Computed values

In₃Au₄Sb (Fmmm, #69) | r²SCAN | density of states N(E) averaged over approximately E_F ± 0.4 eV: 0.377 states/eV per atom
InPt₃ (I4/mmm, #139) | SOGGA | density of states N(E) averaged over approximately E_F ± 0.2 eV: 0.886 states/eV per atom | ⟨v_F⟩: 3.374 10⁵ m/s | arithmetic mean of the Voigt and Reuss shear moduli: 61.92 GPa | Hill Young's modulus E_H: 170.7 GPa | stiffness matrix element C11: 292.4 GPa | stiffness matrix element C12: 191.0 GPa